Simulation summary

With a collision-limit estimate on PBE0-D3(BJ) with Lindemann falloff, we obtain for the gas-phase reaction WO2Cl2 → WO2Cl + Cl (remark: not checked against measurements) a log10(k_max / s⁻¹) at 300 °C in 100 Pa N2, with k_max an upper bound on the rate constant of -24.1.